IrRh₂Zn (#139) by r2SCAN -> density of states within about 0.2 eV of the Fermi level 0.672 states/eV per atom, mean Fermi velocity 3.835 10⁵ m/s
β-Si₃N₄, Ir_{Si}, site fraction 1/18 by r2SCAN+SOC -> net spin moment of the cell 0.930 μB, largest spin moment on one atom 0.521 μB, largest orbital moment on one atom, in size 0.021 μB